First-principles data

rev-vdW-DF2 with spin-orbit coupling gives the intermediate structure of antiparallel bilayer HfS$_{2}$ halfway between its AbC-AcB and AbC-BaC states (notation starts at the bottom, capitals mark anions, charge added by symmetric dual gating, carriers thermalized at 300 K, structure kept fixed) (remark: not checked against measurements) an electronic free energy relative to AbC AcB stacking with 3×10¹³ electrons per cm² of 11.59 meV per unit cell.